tellurobismuthite (Bi<sub>2</sub>Te<sub>3</sub>), Se substituting for Bi (SeBi), 1 in 14 by rVV10 => substitution energy 1.42 eV
Cd<sub>2</sub>ZnSe<sub>3</sub> (P3m1), Ga substituting for Cd (GaCd) (site 2 of 2), 1 in 8 by DFT-r2SCAN => substitution energy 1.07 eV
BaMg<sub>6</sub>Sn<sub>2</sub> (P4/mmm), neutral Ba vacancy (VBa), 36-atom cell, from the pure elements by PET-OMAD-S (machine-learned potential) => formation energy 3.01 eV
Pt<sub>7</sub>Cu<sub>4</sub> (P-1), neutral Pt vacancy (VPt) (site 2 of 4), 33-atom cell by DFT-r2SCAN => density of states within about 0.4 eV of the Fermi level 0.849 states/eV per atom